Calculated properties

monoclinic ZrO₂, Si dopant on a Zr site next to a Ge dopant on a Zr site, q = -1, S = 1/2, approximately C1 symmetry by PBEsol on HSE06 geometries (remark: this charge is never the stable one) → combined contribution of all germanium atoms to the net spin magnetisation 0.42 electrons, combined contribution of all oxygen atoms to the net spin magnetisation 0.51 electrons, combined contribution of all silicon atoms to the net spin magnetisation 0.00 electrons, combined contribution of all zirconium atoms to the net spin magnetisation 0.06 electrons
rutile GeO₂, Hg dopant on a Ge site, charge +1, spin 1/2, about D2h symmetry by r2SCAN on HSE06 geometries → combined contribution of all germanium atoms to the net spin magnetisation 0.01 electrons, combined contribution of all mercury atoms to the net spin magnetisation 0.24 electrons, combined contribution of all oxygen atoms to the net spin magnetisation 0.75 electrons